* Sr2Fe3Sb(PO4)6 (space group R3): r2SCAN+rVV10, calibrated isomer shift of ¹²¹Sb 8.98 mm/s
* Pb3Sb8 (space group R-3m), element: Sb: r2SCAN+rVV10, calibrated isomer shift of ¹²¹Sb -2.13 mm/s